At the DFT-PBEsol level, rhombohedral Pb<sub>3</sub>CdS<sub>2</sub>Se<sub>2</sub> (R-3m) (remark: without LO-TO splitting) shows a highest phonon wavenumber at q = 0 (without LO–TO splitting) of 230 cm-1.

According to DFT-PBEsol, Ti2Fe3Sb2 (R3m) has a calculated energy band gap of 0.63 eV.

At the SCAN+rVV10 level, a neutral B interstitial in Co7Al (Fm-3m) (32-atom cell) shows a density of electronic states g(E) within roughly 0.4 eV on either side of the Fermi level of 0.655 states/eV per atom, a spin polarization near E<sub>F</sub> of -45.42 % and a largest atomic spin magnetic moment of 1.677 μB.

At the DFT-HSE06 level, the neutral Ag vacancy (next to 11 Ag and 1 Sc) in tetragonal ScAg<sub>8</sub> (I4/mmm) (27-atom simulation cell) shows a density of electronic states g(E) within roughly 0.4 eV on either side of the Fermi level of 0.373 states/eV per atom.

According to r2SCAN+D3(BJ), a two-dimensional crystal of trigonal HfZr<sub>2</sub>S<sub>6</sub> (P-31m) (1 monolayer) has a cleaving energy of 0.33 J m-2.

According to DFT-r2SCAN, the (100) face of tetragonal Mg<sub>2</sub>Ag<sub>2</sub>In (P4/mbm) (thickness t = 3.8 Å) (remark: doubtful) has a density of electronic states g(E) within roughly 0.2 eV on either side of the Fermi level of 0.462 states/eV per atom.

According to DFT-r2SCAN, B substituting for Cu in La2Cu2O5 (Pbam) (1 in 8) has a density of electronic states g(E) within roughly 0.4 eV on either side of the Fermi level of 0.169 states/eV per atom.

According to HISS+SOC, the (001) surface of GaNbO4 (P2/c) (12.4 Å film) has a calculated energy band gap of 5.08 eV.

According to DFT-HSE06, BaZn2Si2O7 (Cmcm) has a length of lattice vector a of 12.96 angstrom, a lattice parameter b of 7.911 angstrom and a unit-cell parameter c of 6.620 angstrom.

According to DFT-HSE06, a neutral O vacancy (next to 2 Ge and 1 Mg) in Mg4Sn3Ge3O16 (P3m1) (26-atom cell, from the pure elements) (remark: doubtful: it includes the strain energy of another functional's geometry) has an E<sub>f</sub> of 4.19 eV.

At the PBEsol+DMFT level, In substituting for V in Ta2VO6 (P42/mnm) (1 in 4) (remark: not the ground state) shows a highest long-lived on-site d-electron moment in the paramagnetic (PM) phase of 2.892 μB and an instantaneous d-shell moment (maximum over sites) of 2.994 μB.

At the r2SCAN+SOC level, the (11-20) face of rhombohedral ordered YP<sub>0.8</sub>Sb<sub>0.2</sub> (R-3m) (thickness t = 8.0 Å) (remark: doubtful: it includes the strain energy of another functional's geometry) shows a γ<sub>surf</sub> of 1.41 J m-2.